Simulation summary

BaLa2Se3 [P-3m1], (10-10) surface, 3.8 Å film by AM05 => density of states within about 0.2 eV of the Fermi level 0.833 states/eV per atom